Computed values

crystal & system & theory & remark & result \\
\hline
Pt in place of Ti at the interface of TiN(001) on InP(001) & 1.43×10¹⁴ per cm² & r2SCAN & the contact is strongly strained; an idealized interface; this method failed its lab check on Si and Ge & segregation energy (from the interior of TiN) -4.22 eV \\
Ir(100) on cubic CdSe(100) & - & r2SCAN+rVV10 with HSE06 band edges & this method failed a lab check: a barrier's change between two metals on one substrate & electron barrier 0.63 eV; hole barrier 0.76 eV \\
crystalline W3Zr on amorphous HfO2 with 4.5 O/nm² between them & - & r2SCAN with HSE06 band edges & a learned potential made the glass; doubtful & hole barrier 4.068 eV \\
MoSi2 on an InP(110) substrate & - & r2SCAN with HSE06 band edges & this method failed a lab check: a barrier's change between two contacts on one III–V crystal; this method failed a lab check: a barrier's change between two nitrides or other such compounds on Si or Ge & electron barrier 0.35 eV; hole barrier 0.99 eV \\
Co on a β-Ga2O3(001) substrate & - & r2SCAN with HSE06 band edges & this method failed its lab check & electron barrier 0.82 eV; hole barrier 3.36 eV \\
ZrSiO4(110)/Mo(110) stack & - & r2SCAN+rVV10 & an idealized interface; this method failed its lab check & inverse interface capacitance with frozen ions -1.6 m²/F; added equivalent oxide thickness with frozen ions -0.5 Å \\
BeO(10-10)/TcP3(100) stack & - & r2SCAN+rVV10 & - & work of separation 0.62 J/m²; shortest distance across 1.85 Å; interface dipole -0.93 eV \\
CuAl(10-1) on AlF3(0001) & - & r2SCAN+rVV10 with HSE06 band edges & this method failed a lab check: a barrier's change between two metals on one substrate & electron barrier 3.36 eV; hole barrier 7.38 eV \\
GaN channel with a Si0.9Nd0.1O1.95 dielectric & - & r2SCAN & a learned potential made the glass & insulator density 2.699 g/cm³; insulator's optical permittivity 2.306 \\
BaF2(111)/Al(111) stack & - & r2SCAN+rVV10 & this method missed its lab check & static permittivity of the film's bulk crystal along the normal 7.33; electronic permittivity of the film's bulk crystal along the normal 2.30 \\
NiSb2 on diamond(110) & - & r2SCAN with HSE06 band edges & this method failed its lab check & electron barrier 4.01 eV; hole barrier 1.28 eV \\
Fd-3m TiW(100) [bcc (100)] on C2/m MnPS3(001) & - & r2SCAN+rVV10 with HSE06 band edges & this method failed a lab check: a barrier's change between two metals on one substrate & electron barrier 1.13 eV; hole barrier 1.86 eV \\
PtSe2(0001)/MgGeO3(11-1) stack & - & r2SCAN+rVV10 & - & shortest distance across 2.52 Å; interface dipole -2.11 eV \\
TaNi3 on a CdTe(110) substrate & - & r2SCAN with HSE06 band edges & this method failed its lab check & electron barrier -0.06 eV; hole barrier 1.30 eV \\
Si2N2O(110) covered by Pt(111) & - & r2SCAN+rVV10 & - & spacing 1.90 Å \\
layered boron nitride-structured BN(0001) covered by Au(001) & - & r2SCAN+rVV10 & - & spacing 3.19 Å \\
arsenene/PtO2 van der Waals heterostructure & - & r2SCAN+rVV10 with HSE06 band edges & this method failed a lab check: barrier for holes & hole barrier from the lower sheet into the upper -2.277 eV \\
CdSiAs2(110)/AgInS2(110) interface & - & r2SCAN+rVV10 & not checked against measurements & valence offset (film less substrate) 0.47 eV; conduction offset (film less substrate) 0.80 eV \\
C2/m NbAs2(20-1) on Pmc21 ScAlN2(110) [wurtzite (10-10)] & - & r2SCAN+rVV10 & this method failed a lab check: work of separation & work of separation 1.38 J/m² \\
KTaO3/KxNa1−xNbO3 (x = 0.5) heterojunction grown on K0.5Na0.5NbO3(001) & - & a dielectric-dependent hybrid + SOC & this method failed a lab check: barrier for electrons & electron barrier from the first layer into the second -0.549 eV \\
GaN(10−10) covered by Ru(0001) & - & r2SCAN+rVV10 & this method failed its lab check & work of separation 2.55 J/m²; work of adhesion (at most twice the metal's surface energy) 2.55 J/m²; contact angle 102 degrees \\
VIr3 on GaN(0001) & - & r2SCAN & - & interface energy 2.06 J/m² \\
P-62m Pd2Ge(10-10) on Fm-3m CaF2(111) & - & r2SCAN+rVV10 & this method failed a lab check: work of separation & work of separation 0.45 J/m² \\
amorphous In0.5Mg0.5O0.76N0.33 on GaN & - & r2SCAN with hybrid band edges & a learned potential made the glass & hole barrier 0.397 eV \\
HfNI on PtSTe & - & r2SCAN+rVV10 & - & binding energy 14.60 meV/Å²; spacing 3.871 Å; interface dipole -0.101 eV \\
AlAs(110)/orthorhombic SrZrO3(001) interface & - & r2SCAN+rVV10 with HSE06 band edges & - & valence offset (film less substrate) 3.45 eV; conduction offset (film less substrate) 0.13 eV \\
GaN channel with a La0.9Si0.1O1.55 dielectric & - & r2SCAN with hybrid band edges & a learned potential made the glass; this method failed a lab check: barrier for electrons & electron barrier 2.07 eV \\
LaAl0.5Sc0.5O3/Sr0.5Ca0.5HfO3 on Sr0.5Ca0.5HfO3(001) & - & a dielectric-dependent hybrid + SOC & - & hole barrier from the first layer into the second 0.436 eV; theoretical first layer's gap 6.202 eV; theoretical second layer's gap 6.492 eV \\
Ni3Si(100) on TiO2(112) [I4_1/amd] & - & r2SCAN+rVV10 with HSE06 band edges & this method failed a lab check: a barrier's change between two metals on one substrate & electron barrier 0.22 eV; hole barrier 3.38 eV \\
SnSe2(0001)/HfSe2(0001) stack & - & r2SCAN+rVV10 & - & work of separation 0.30 J/m²; shortest distance across 3.79 Å; interface dipole -0.02 eV \\
VPt on an AlN(0001) substrate & - & r2SCAN with HSE06 band edges & this method failed its lab check & electron barrier 3.21 eV; hole barrier 2.40 eV \\
P21/c La2SiO5(100) on Im-3m Ta(100) & - & r2SCAN+rVV10 & carriers leaked into the film; this method missed its lab check & electronic permittivity of the film along the normal 3.69 \\